Computed values

HfZrO4 [Pmmn], -3% biaxial strain in the (001) plane | HSE06@PBE | calculated direct band gap: 6.457 eV